| crystal | symmetry | method | PBEsol Eg of the non-f bands at the Hubbard-I valence [eV] |
|---|---|---|---|
| PaTe3 | P21/m | DFT (PBEsol) | 0.0 |